compound	symmetry	case	theory	remark	result
C15 V2Ta	Fd-3m, No. 227	-	r2SCAN	-	electronic DOS in a window of about ±0.2 eV centered on the Fermi energy 1.306 states/eV per atom
PtCu3	Pm-3m	at 3 GPa	PBEsol	doubtful	electronic DOS in a window of about ±0.2 eV centered on the Fermi energy 0.475 states/eV per atom; average vF 5.087 10⁵ m/s
LaIr2Si2	I4/mmm	-	PBE	-	electronic DOS in a window of about ±0.2 eV centered on the Fermi energy 0.387 states/eV per atom
Hf2TaN3	P-6m2, No. 187	on the lattice of TaNb2N3	PBEsol	-	electronic DOS in a window of about ±0.2 eV centered on the Fermi energy 0.514 states/eV per atom; orientationally averaged unscreened plasma frequency 4.516 eV; free-carrier plasma energy in the ab plane 4.933 eV; Drude plasma frequency for light polarized along c 3.539 eV; ⟨ρλ⟩ (orientational average) 10.08 10⁻¹⁶ Ω m²; in-plane ρλ product 8.065 10⁻¹⁶ Ω m²